tetragonal P42/nmc HfO₂ with Mg substituting 6.25% of the cation sites and charge-compensating vacancies on 3.12% of the O sites (coherent with the (111) plane of the polar phase at 0% biaxial strain, in its own most stable orientation, one SQS supercell (Hf₃₀Mg₂O₆₂)) was studied in r2SCAN+rVV10 (remark: the tetragonal cell is distorted, and is tetragonal only on average), where its mean Bader charge of Mg equals 1.76 e.

HfO₂:(Mg,W) in the polar Pca2₁ phase, on 6.25% and 6.25% of cation sites respectively (relaxed lattice parameters and positions (zero stress), one Hf₂₈Mg₂W₂O₆₄ SQS, no configurational averaging) was studied in r2SCAN+rVV10, where its mean Bader charge of Mg equals 1.77 e, its mean Bader charge of Hf equals 2.73 e, its mean Bader charge of W equals 3.14 e and its mean Bader charge of O equals -1.35 e.